Task: estimate the ωB97M-V//r²SCAN+rVV10 with a CCSD(T) cluster correction result for the etch step (*Si)SiF3 + HF(g) + H2O(g) → *SiH + H2O(g) + SiF4(g) (HF breaking the last Si-Si back bond, with H2O as the proton's relay; once the site has reacted with 2 HF) on H-terminated Si(100)-(2×1), one H per dimer atom (surface unit cell of 1.18 nm²) (remark: r2SCAN+rVV10 missed its lab check on barriers).
Answer: activation barrier (from the adsorbed state) 1.67 eV, transition-state energy (relative to the separated reactants) 0.90 eV and reverse barrier (from the adsorbed products) 2.92 eV